Calculated properties

HSE06+rVV10 on r2SCAN+rVV10 geometries gives isolated Cu atom on defective free-standing ML 1T-SnS$_2$ (one V_S, upper S sublayer) (remark: not checked against measurements) an out-of-plane diffusion barrier across the sheet from the top side, from the landing site of 1.10 eV and an E$_b$(bottom→top) through the sheet, referenced to the landing site of 1.69 eV.

HSE06 on r2SCAN+rVV10 geometries gives a vacuum-separated HfO$_2$ (010) slab containing 6 cation layers and constructed from the monoclinic structure (space group P21/c) (NH$_3$ adsorbed on both faces, 2 per 26 Å² on each) (remark: not checked against measurements; sensitive to the arrangement of H; the k-mesh can miss a band edge) a depth of the bulk conduction band minimum below the mean vacuum level of the two faces of -0.29 eV.